DFT results

an M-phase (P21/c) Hf0.5Zr0.5O2 (-111) film with 6 layers of metal ions and vacuum on both sides (Hf/Zr alternating plane by plane, clean surfaces, 2 substitutional Ga at Hf sites with 1 O vacancy in a 44 Å² lateral cell, dopants in the surface cation layer) was studied in one-shot HSE06 on r²SCAN+rVV10 orbitals and geometries (remark: the same calculation in r2SCAN+rVV10 missed its lab check), where its segregation energy per Ga atom from the film center, negative if favored equals -0.778 eV per Ga.
Within PBEsol on r²SCAN+rVV10 geometries, a free-standing (10-10) film of 6 cation layers cut from wurtzite (P63mc) AlN (3×2 cell, bare, doped with 1 Ga for Al per 92 Å² cell, dopants in the outermost cation layer) (remark: the same calculation in r2SCAN+rVV10 missed its lab check) is found to have a segregation energy per Ga atom from the film center, negative if favored of -0.370 eV per Ga.